DFT results

## Ni1 Si1 (space group Pmmn)
DFT-PBEsol results
electronic DOS in a window of about ±0.2 eV centered on the Fermi energy: 0.270 states/eV per atom
mean carrier speed at the Fermi energy: 5.753 10⁵ m/s